Calculated properties

ZrSnS2Te2 (P-3m1), neutral S-on-Sn antisite, 24-atom cell, from the pure elements by PET-OMat-S (machine-learned potential) (remark: doubtful: it includes the strain energy of another functional's geometry) → defect formation enthalpy ΔHf 0.90 eV
NiB2SiO6 (R-3), Bi substituting for Ni, 1 in 7 by DFT-r2SCAN → substitution energy E_sub 3.23 eV
KNaGe2As2 (P3m1) by DFT-PBEsol → formation energy per atom -0.29 eV atom⁻¹
Ti2PS2 (R-3m), sheet, 2 layers by vdW-DF3-opt2 → cleavage energy 0.45 J/m²
InAl7P5As3 (Cm) by WC → calculated largest energy gap near the Fermi level 1.238 eV, calculated occupied-unoccupied gap 1.238 eV
NiAgS4 (P2/c), neutral vacant S site (site 2 of 2), 24-atom supercell, elemental reference states by BEEF-vdW (remark: doubtful: it includes the strain energy of another functional's geometry) → defect formation enthalpy ΔHf 0.61 eV
HfNiGe(10-10) slab (P63mc), 14.0 Å thick layer by SevenNet-0 (machine-learned potential) → surface energy γ 1.80 J/m²
Mg2Zn3S3Te2(11-20) slab (R3m), 8.2 Å thick layer by DFT-r2SCAN → E_vac − E_VBM 5.80 eV
SrRhCoAs2(100) slab (I-4m2), 7.8 Å thick layer by HSE12 → calculated electronic band gap 0.00 eV
NbN (I41md), (110) surface, 5.1 Å film by LAK (remark: doubtful: it includes the strain energy of another functional's geometry) → surface energy γ 2.58 J/m²
KCaAs (P4/nmm) by DFT-r2SCAN → formation energy per atom -1.04 eV atom⁻¹
Fe2Al3Si (Fd-3m), Co-for-Si substitution, 1/4 substitution by r2SCAN+rVV10 (remark: doubtful) → electronic DOS in a window of about ±0.4 eV centered on the Fermi energy 0.546 states/eV per atom, degree of spin polarisation around EF -32.20 %, total spin moment per cell 10.53 Bohr magnetons, max. atomic spin moment ms 1.907 Bohr magnetons
Pt4Cu5(001) slab (I4/mmm), 7.6 Å thick layer by MEAM (force field) → surface energy γ 1.87 J/m²
WAl12 (Im-3), Zn-for-Al substitution, 1/24 substitution by PET-OMat-S (machine-learned potential) → substitution energy E_sub 0.32 eV
Ba2ScSnO6 (Fm-3m), neutral vacant Ba site, 30-atom supercell by r2SCAN+SOC → electronic DOS in a window of about ±0.4 eV centered on the Fermi energy 0.852 states/eV per atom
TiW3(0001) slab (R-3m), 5.5 Å thick layer by WC → WF 3.40 eV
Cr2Ta2C3 (C2/m) by HISS → calculated electronic band gap 0.00 eV
TaV5W4(101) slab (P4/mmm), 9.0 Å thick layer by DFT-PBEsol → WF 4.03 eV
BeCdHg6Se8 (P-42m), neutral Hg self-interstitial, 32-atom supercell, elemental reference states by TM (remark: doubtful: it includes the strain energy of another functional's geometry) → defect formation enthalpy ΔHf 1.40 eV
FeCo2Ni (P4mm) by MEAM (force field) → compression modulus 194 GPa
Ni5Ge (Cmme) by HSEsol → net magnetic moment μ 0.48 μB per atom
In4AlPSb4 (R3m), neutral Sb vacancy (site 3 of 4), 30-atom cell by DFT-r2SCAN → avg. 1NN radial relaxation around the defect (+ outward, − inward) -0.304 Å, maximum host-atom displacement 0.558 Å
Hf2RuSi2(100) slab (P4/mbm), 12.5 Å thick layer by DFT-r2SCAN → WF 4.17 eV
V3Mo(110) slab (Fm-3m), 4.2 Å thick layer by HISS → calculated electronic band gap 0.00 eV
Rb2RhCo2S4(110) slab (Fmmm), 7.4 Å thick layer by DFT-PBEsol → max. atomic spin moment ms 1.449 Bohr magnetons
La3Ru2 (R-3c), neutral Ar at an interstitial site, 30-atom supercell by r2SCAN+SOC (remark: doubtful: the cells may differ in a second way, such as a distortion that only some of them made, so their differences needn't come from the stated change) → electronic DOS in a window of about ±0.4 eV centered on the Fermi energy 0.562 states/eV per atom
LiBa3Ru2O9 (P-3m1), neutral vacant Ba site (site 2 of 2), 30-atom supercell, elemental reference states by DFT-PBEsol → defect formation enthalpy ΔHf 7.20 eV
Hf5Te4(101) slab (I4/m), 10.5 Å thick layer by MACE-MPA-0 (machine-learned potential) → surface energy γ 1.06 J/m²
In6Ga4As3P3Sb4 (C222) by PET-OMat-S (machine-learned potential) → arithmetic mean of the Voigt and Reuss shear moduli 27.09 GPa, VRH Young's modulus 68.49 GPa, highest phonon frequency at q = 0 for the cell used in the calculation 294.8 1/cm, In3Ga2As3Sb2–In3Ga2P3Sb2 mixing energy (I-4m2 endmembers as reference) -0.010 meV atom⁻¹, ν_VRH 0.264, HV (empirical estimate) 4.091 GPa
Ba2MgAg3Sn4 (C222), Bi substituting for Sn (site 1 of 3), 1 in 12 by DFT-HSE06 → electronic DOS in a window of about ±0.4 eV centered on the Fermi energy 0.364 states/eV per atom
Ti4MoIr3 (I4/mmm), neutral vacant Ir site (site 1 of 2), 32-atom supercell, elemental reference states by DFT-PBEsol → defect formation enthalpy ΔHf 3.73 eV
RbGeF2Cl(010) slab (P21/m), 15.0 Å thick layer by DFT-HSE06 → E_vac − E_VBM 6.57 eV